First-principles data

Within ωB97M-V//ωB97X-D3(BJ), gaseous Co(CO)2(NO)(NCMe) (name: (acetonitrile)dicarbonyl(nitrosyl)cobalt) (remark: spin-contaminated) is found to have a contribution of cobalt 3d atomic orbitals to the molecular orbital holding the excess electron in the dissociated anion of 85 %, a contribution of cobalt 4s atomic orbitals to the molecular orbital holding the excess electron in the dissociated anion of 10 % and a root-mean-square (RMS) radius of the attached electron's orbital in the fragmented anion of 1.0 Å.